crystal  symmetry  system  functional  result
TlPtAsO6  P312, no. 149  -  PBEsol  near-Fermi-level density of states (DOS, window half-width ≈ 0.2 eV) 0.194 states/eV per atom; modulus of rigidity (Hill average) 59.68 GPa; E_VRH 157.5 GPa; C11 299.2 GPa; C12 143.5 GPa; C13 92.04 GPa
In4Sn  P4/nbm  -  LDA  near-Fermi-level density of states (DOS, window half-width ≈ 0.2 eV) 0.506 states/eV per atom
CaSn2Bi2  R-3m, no. 166  (10-11) facet, 11.6 Å slab  PBEsol  near-Fermi-level density of states (DOS, window half-width ≈ 0.2 eV) 0.448 states/eV per atom
CrCo5  Amm2, no. 38  (010) facet, 3.7 Å slab  r2SCAN  near-Fermi-level density of states (DOS, window half-width ≈ 0.2 eV) 1.078 states/eV per atom; degree of spin polarisation around E_F -38.50 %; highest spin magnetic moment among all atomic sites 2.115 Bohr magnetons